Simulation summary

r²SCAN+rVV10 predicts that C9H10BF4NO2 (P-1) has a mean Bader charge (C) of 0.20 e, a mean Bader charge (H) of 0.28 e, a mean Bader charge (B) of 2.52 e, a mean Bader charge (O) of -1.23 e, a mean Bader charge (N) of -1.18 e and a mean Bader charge (F) of -0.86 e.
r2SCAN meta-GGA gives Ba2NiCuZn6 (Fm-3m) a mean Bader charge (Ba) of 1.16 e, a mean Bader charge (Ni) of -0.66 e, a mean Bader charge (Cu) of -0.59 e and a mean Bader charge (Zn) of -0.18 e.
r2SCAN meta-GGA predicts that Co2Ta9S6 (P-62m) has a mean Bader charge (Co) of -1.42 e, a mean Bader charge (Ta) of 1.10 e and a mean Bader charge (S) of -1.17 e.
r²SCAN+U gives BaNi(PO4)2 (C2/m) a mean Bader charge (Ba) of 1.72 e, a mean Bader charge (Ni) of 1.70 e, a mean Bader charge (P) of 3.86 e and a mean Bader charge (O) of -1.39 e.
r2SCAN meta-GGA predicts that Sc2Zn2Ge3 (C2/m) has a mean Bader charge (Sc) of 1.55 e, a mean Bader charge (Zn) of 0.09 e and a mean Bader charge (Ge) of -1.10 e.
r2SCAN meta-GGA gives V2NiPd (P4/mmm) a mean Bader charge (V) of 0.89 e, a mean Bader charge (Ni) of -0.88 e and a mean Bader charge (Pd) of -0.90 e.
r2SCAN meta-GGA predicts that ScHfPt4Al2 (P-6m2) has a mean Bader charge (Sc) of 1.73 e, a mean Bader charge (Hf) of 1.96 e, a mean Bader charge (Pt) of -1.92 e and a mean Bader charge (Al) of 2.01 e.
r2SCAN meta-GGA predicts that Mg3Rh2Pt (P-3m1) has a mean Bader charge (Mg) of 1.60 e, a mean Bader charge (Rh) of -1.44 e and a mean Bader charge (Pt) of -1.93 e.
r2SCAN meta-GGA predicts that LiCd3 (P63/mmc) has a mean Bader charge (Li) of 0.86 e and a mean Bader charge (Cd) of -0.29 e.
r²SCAN+U predicts that CeNiV2O8 (P-3m1) has a mean Bader charge (Ce) of 2.49 e, a mean Bader charge (Ni) of 1.37 e, a mean Bader charge (V) of 2.27 e and a mean Bader charge (O) of -1.05 e.
r2SCAN meta-GGA gives Y6SiSe2S3 (C2/m) a mean Bader charge (Y) of 1.73 e, a mean Bader charge (Si) of -2.26 e, a mean Bader charge (Se) of -1.55 e and a mean Bader charge (S) of -1.67 e.
r2SCAN meta-GGA gives CoZn3 (P63/mmc) a mean Bader charge (Co) of -0.12 e and a mean Bader charge (Zn) of 0.04 e.
r2SCAN meta-GGA predicts that V4Rh3Pt (Pmma) has a mean Bader charge (V) of 1.08 e, a mean Bader charge (Rh) of -0.98 e and a mean Bader charge (Pt) of -1.38 e.
r²SCAN+rVV10 predicts that NH4Li(NH3)4PNH2S3·NH3 (P-1) has a mean Bader charge (Li) of 0.89 e, a mean Bader charge (P) of 2.14 e, a mean Bader charge (N) of -1.25 e, a mean Bader charge (H) of 0.41 e and a mean Bader charge (S) of -0.98 e.
r²SCAN+rVV10 predicts that BaMgSe2 (Pnma) has a mean Bader charge (Ba) of 1.44 e, a mean Bader charge (Mg) of 1.66 e and a mean Bader charge (Se) of -1.55 e.
r2SCAN meta-GGA predicts that Zr2Ni2InSb (I-42d) has a mean Bader charge (Zr) of 1.55 e, a mean Bader charge (Ni) of -1.09 e, a mean Bader charge (In) of -0.32 e and a mean Bader charge (Sb) of -0.59 e.
r2SCAN meta-GGA gives KLiZrO3 (Cmcm) a mean Bader charge (K) of 0.85 e, a mean Bader charge (Li) of 0.86 e, a mean Bader charge (Zr) of 2.60 e and a mean Bader charge (O) of -1.44 e.
r2SCAN meta-GGA predicts that YSc2Au4Si4 (Immm) has a mean Bader charge (Y) of 1.70 e, a mean Bader charge (Sc) of 1.60 e, a mean Bader charge (Au) of -1.06 e and a mean Bader charge (Si) of -0.17 e.
r2SCAN meta-GGA predicts that La4CoSn (C2/m) has a mean Bader charge (La) of 0.82 e, a mean Bader charge (Co) of -1.39 e and a mean Bader charge (Sn) of -1.90 e.
r²SCAN+U gives AcCuIrO5 (P-1) a mean Bader charge (Cu) of 1.12 e, a mean Bader charge (Ac) of 2.36 e, a mean Bader charge (Ir) of 2.04 e and a mean Bader charge (O) of -1.10 e.
r2SCAN meta-GGA gives CaPtPb (Pnma) a mean Bader charge (Ca) of 1.42 e, a mean Bader charge (Pt) of -1.43 e and a mean Bader charge (Pb) of 0.01 e.
r²SCAN+U gives iron tetrafluoride (FeF4) (P212121) a mean Bader charge (Fe) of 2.24 e and a mean Bader charge (F) of -0.56 e.
r²SCAN+rVV10 predicts that Ni2WSe4 (I-42m) has a mean Bader charge (Ni) of 0.34 e, a mean Bader charge (W) of 1.27 e and a mean Bader charge (Se) of -0.49 e.
r2SCAN meta-GGA predicts that SmGa6 (P4/nbm) has a mean Bader charge (Sm) of 1.42 e and a mean Bader charge (Ga) of -0.24 e.
r2SCAN meta-GGA gives MgAg3Al2 (P63/mmc) a mean Bader charge (Mg) of 1.61 e, a mean Bader charge (Ag) of -1.08 e and a mean Bader charge (Al) of 0.81 e.
r2SCAN meta-GGA predicts that Sc3FeZn2 (P4/mmm) has a mean Bader charge (Sc) of 1.41 e, a mean Bader charge (Fe) of -1.52 e and a mean Bader charge (Zn) of -1.35 e.
r2SCAN meta-GGA gives Ti4Co2Al5 (P2/m) a mean Bader charge (Ti) of 1.18 e, a mean Bader charge (Co) of -1.91 e and a mean Bader charge (Al) of -0.18 e.
r2SCAN meta-GGA gives CaEuCu2Sb2 (P-3m1) a mean Bader charge (Ca) of 1.43 e, a mean Bader charge (Eu) of 1.35 e, a mean Bader charge (Cu) of -0.27 e and a mean Bader charge (Sb) of -1.12 e.
r²SCAN+rVV10 gives ordered AuTe0.5S0.5 (Cm) a mean Bader charge (Au) of 0.02 e, a mean Bader charge (Te) of 0.35 e and a mean Bader charge (S) of -0.39 e.
r2SCAN meta-GGA predicts that FeRh14Zn (Amm2) has a mean Bader charge (Fe) of 0.73 e, a mean Bader charge (Rh) of -0.09 e and a mean Bader charge (Zn) of 0.47 e.
r2SCAN meta-GGA gives Y3ZrCo8 (R3m) a mean Bader charge (Y) of 1.45 e, a mean Bader charge (Zr) of 1.36 e and a mean Bader charge (Co) of -0.71 e.
r2SCAN meta-GGA gives CaY2Ga6 (P6/mmm) a mean Bader charge (Ca) of 1.39 e, a mean Bader charge (Y) of 1.66 e and a mean Bader charge (Ga) of -0.79 e.